Computed values

Crystal; Space group; System; Functional; Remark; Result
Si₂N₂O; Cmc2₁; nearest-neighbor V_Si–V_N pair, most favourable atomic arrangement for each defect charge; r²SCAN; "the supercell may bias an open shell's anisotropy; not checked against measurements"; "sensitivity of the defect formation energy to biaxial tensile strain in the (001) plane, charge state +1, electron chemical potential at the VBM 13 meV/%; dE_f/dε (uniaxial stress ∥ [100], tensile ε > 0, q = +1, E_F = E_VBM) 5 meV/%"
amorphous SiO2 with 4.1 OH per nm²; -; "tetrakis(dimethylamido)hafnium adsorbed on a full inhibitor layer of trimethoxy(phenyl)silane (bound by SiPh(OMe)3 + H* → SiC8H11O2* + CH4O; 2.1 per nm²), less one molecule per cell,, 1.45 nm² cell, gas at 10 Pa"; transition-state theory on HSE06-D3(BJ)//r2SCAN+rVV10; "not checked against measurements; one patch of a glass that a learned potential made; the reference layer relaxed to a lower form; the slab has a lower form; with estimated vibrations"; log10(θ) at adsorption-desorption equilibrium for the intact molecule, 250 °C, reactions ignored -5.1
aqueous cleavage of the Si-H bond of Si(BH3⁻)(SiH3)(OH)-H (a cluster model of silicon with boron) by OH⁻; -; associative pathway, 3 additional explicit waters, etchant concentration 1 mol/L; r2SCAN-D4/SMD//B3LYP-D4; "this method missed its lab check; continuum solvation is poor at so high a charge"; G(product complex) − G(separated reactants) at 25 °C -65.2 kJ mol⁻¹
SiF₃I_ads → SiF₃_ads + I_ads on silicon-terminated tetragonal MoSi₂(112); -; -; rev-vdW-DF2; this method missed its lab check; "activation energy (E_a) relative to the adsorbed reactant state 0.32 eV; E_TS − E(gas-phase reactant) -0.05 eV"
gaseous CoCl2(NHMe2); -; name: dichloro(dimethylamine)cobalt; ωB97M-V without VV10//ωB97X-D3(BJ); not checked against measurements; static electronic polarizability (α_xx + α_yy + α_zz)/3 13.4 Å³
I-covered RuAl(110) at a coverage of 8.0 I atoms/nm², starting from the clean surface; -; cell area 1.00 nm²; r2SCAN+rVV10; "from a provisional projection; r2SCAN+rVV10's magnetism here may be an artefact"; "baseline mean ICOHP per surviving Al–Ru back bond, prior to modification, surface Al that goes on to bond 1 added I -1.89 eV; bond-averaged ICOHP for intact back bonds from surface Al with 1 added I to neighboring Ru, after modification -1.85 eV"
gas-phase dissociation TeH(tBu) → Te(tBu) + H; -; -; ωB97M-V//ωB97X-D3(BJ); not checked against measurements; BDE(0 K) 2.70 eV
the gas-phase reaction GeH3Et → GeH2 + C2H6; -; -; transition-state theory on PBE0-D3(BJ); not checked against measurements; "log10 of the first-order rate coefficient at the high-pressure limit, in s⁻¹, at 200 °C -12.6; log10 of the first-order rate coefficient at the high-pressure limit, in s⁻¹, at 300 °C -7.9; log10 of the first-order rate coefficient at the high-pressure limit, in s⁻¹, at 400 °C -4.7"
gaseous Mo(CO)2(PH3); -; name: dicarbonyl(phosphine)molybdenum; ωB97M-V without VV10//ωB97X-D3(BJ); not checked against measurements; static electronic polarizability (α_xx + α_yy + α_zz)/3 15.0 Å³
HfCp2Me2 adsorbed on W(110), with half a layer of O in threefold hollows (2×1); -; coverage 0.88 per nm², reacted: split into HfC11H13 (on O) and CH3 (on W), 1 Hf-C bond opened; r2SCAN+rVV10; "not checked against measurements; other products may be lower"; reactive adsorption energy from the gas (negative if exothermic) -2.17 eV
reaction Ti(N(CH3)2)2* + H* → Ti(N(CH3)2)* + HN(CH3)2* on Si-terminated TiSi(210) (axes b < c < a); -; -; r2SCAN+rVV10//rev-vdW-DF2; this method puts whole depositions too far uphill; reaction energy with each species adsorbed separately 0.60 eV
low-density amorphous InGaZnO₄ (5.24 g/cm³); -; "Ga atom (bonded to 4 O; 2.70 Å from the defect) at an O vacancy holding one H (charge -1; as H on metal; the missing O was bonded to 2 In and 1 Ga; nearest metals In at 1.6 Å, In at 2.0 Å, In at 2.9 Å, In at 3.5 Å and Ga at 3.5 Å)"; r²SCAN; "not checked against measurements; a learned potential made the glass; metals trap two of the electrons, and in HSE06 such forms are almost never as stable as charge +1; without the cell's charged background, about 0.2 eV higher per unit of positive charge; with the core hole its sign may differ"; "ΔE_B(Ga 1s, initial state) with respect to the pristine-film Ga average -0.15 eV; defect-induced initial-state shift in the Ga 1s binding energy of the same atom -0.69 eV"
CHC on the Ni/Si-terminated NiSi(111) surface at an initial Si adatom coverage of 10.4 nm⁻²; -; A = 1.16 nm²; rev-vdW-DF2; this method missed its lab check on clean surfaces; "ΔE_form (ref. CH₄(g) and H₂(g)) 2.79 eV; weakening of adsorption relative to the clean surface (positive if weaker) -0.21 eV"
TiN(111), with a full layer of O in the places of the next N, and H on one O in three; -; reaction O-H* + Hf(NMe2)4 → O-Hf(NMe2)3* + HNMe2 (first ligand exchange), 0.93 nm² cell; r2SCAN+rVV10; "not checked against measurements; includes a rearrangement after desorption; other bonds change too"; desorption energy of the gaseous product -0.15 eV
an O vacancy near the interface of amorphous ZrO2 on amorphous Al2O3; -; 3.1 Å into the amorphous ZrO2 from interface 2, at a site bonded to 2 Zr; HSE; one site in one model; "total spin moment in charge state +2 0.00 Bohr magnetons; minimum zirconium–zirconium separation across the vacancy in the +2 charge state 4.62 Å"
amorphous In2O3; -; In atom (bonded to 5 O at 2.04 to 2.55 Å), defect-free, quenched sample 2; HSE06 on r2SCAN geometries; "such values missed their lab check, which had only other elements; a learned potential made the glass"; QCC C_Q for In-115 317 MHz
reaction WOF₄(g) + e⁻ → WOF₃(g) + F⁻(g); -; -; B2GP-PLYP-D3(BJ)//ωB97X-D3(BJ); not checked against measurements; thermochemical threshold at 0 K 2.24 eV
Al₃Zr; I4/mmm; Al–vacancy pair on the Zr sublattice, ZrAl3 prototype, tI16; r²SCAN; "not checked against measurements; a lower path may exist"; "migration volume in the basal plane 3.5 Å³; Vineyard attempt frequency in the basal plane 200 THz; magnitude of the imaginary frequency at the saddle point for basal-plane migration 2.7 THz"
gas-phase reaction Al(N(CH3)2)2(CH3) → AlH(N(CH3)2)(CH3) + CH3NCH2; -; -; PBE0-D3(BJ); -; "ν‡ (magnitude of the imaginary frequency) 509 cm^-1; breaking C-H bond distance at the TS 1.758 Å; breaking Al-N bond distance at the TS 2.013 Å; TS Al···H distance (bond formation) 1.708 Å"
amorphous oxide of In and Ga in the atomic ratio 3:1; -; "O atom (bonded to 4 In; 3.24 Å from the defect) at an O vacancy (charge +2; the missing O was bonded to 3 In and 1 Ga; nearest metals In at 2.4 Å, In at 2.4 Å, In at 2.7 Å, Ga at 3.0 Å and Ga at 3.5 Å)"; r²SCAN; "not checked against measurements; a learned potential made the glass; includes a lasting rearrangement of the glass; without the cell's charged background, about 0.2 eV higher per unit of positive charge; with the core hole its sign may differ"; "ΔE_B(O 1s, initial state) with respect to the pristine-film O average -0.05 eV; defect-induced initial-state shift in the O 1s binding energy of the same atom -0.24 eV"
cubic zinc-blende AlN with 8.33% of the cations substituted by In; -; fully relaxed Al₄₄In₄N₄₈ supercell, one special quasi-random structure; r²SCAN; not checked against measurements; energy difference from the wurtzite phase, E − E_wurtzite 40.3 meV per formula unit
[YF₅(H₂O)]2- (solvent: water); -; singlet octahedral complex; ωB97M-V/SMD//B3LYP-D4 with no outer waters; -; "smallest WBI between Y and a bonded F atom 0.49; largest Y–F Wiberg bond order 0.55; Y–OH2 Wiberg bond index 0.24"
gaseous VCl2; -; name: vanadium dichloride; binary-encounter-Bethe (BEB) theory on Hartree-Fock orbitals with an ωB97M-V threshold; "not checked against measurements; Hartree-Fock's electronic state may differ from DFT's"; "total electron ionization cross section at 10 eV 0.0269 Å²; total electron ionization cross section at 12 eV 0.126 Å²; total electron ionization cross section at 15 eV 1.39 Å²; total electron ionization cross section at 20 eV 3.83 Å²; total electron ionization cross section at 30 eV 6.79 Å²; total electron ionization cross section at 50 eV 9.09 Å²"
Ba3Rh4Ge16; I4/mmm; r2SCAN structure; HSE06 + Boltzmann transport with a constant mean free path; the same calculation in r2SCAN missed its lab check; "Hall carrier density at 295 K from the absolute value of the average Hall coefficient 3.03 ×10²² cm⁻³; Hall mobility at 295 K divided by the mean free path in nm 0.977 cm²/Vs"